Q: What does DFT-r2SCAN give for Hf4Co3Al16 (P4/mmm)?
A: The ΔEf is -0.40 eV/atom.

Task: estimate the DFT-r2SCAN result for CaPt3Al2 (P6/mmm).
Answer: ΔEf -1.12 eV/atom

Q: What does r2SCAN+rVV10 give for GaSeI (Pca21)?
A: The ΔEf is -0.64 eV/atom.

Q: What does DFT-r2SCAN give for Sc3MnIn3Ge2 (P-62m)?
A: The ΔEf is -0.48 eV/atom.

Q: What does DFT-r2SCAN give for MnPaO5 (C2/c)?
A: The ΔEf is -2.58 eV/atom.

Task: estimate the DFT-r2SCAN result for MgPt2Ge (Cmcm).
Answer: ΔEf -0.66 eV/atom

Task: estimate the DFT-r2SCAN result for CaSnGeO5 (C2/c).
Answer: ΔEf -2.30 eV/atom

Q: What does r2SCAN+rVV10 give for Ca3HoSb3 (Cc)?
A: The ΔEf is -1.28 eV/atom.

Task: estimate the DFT-r2SCAN result for LaRuP (P213).
Answer: ΔEf -1.11 eV/atom

Task: estimate the DFT-r2SCAN result for BaMgPt (Pnma).
Answer: ΔEf -0.72 eV/atom

Q: What does DFT-r2SCAN give for Ni6Ge2Si (P-62m)?
A: The ΔEf is -0.36 eV/atom.

Task: estimate the DFT-r2SCAN result for DyAgSe2 (I41md).
Answer: ΔEf -1.40 eV/atom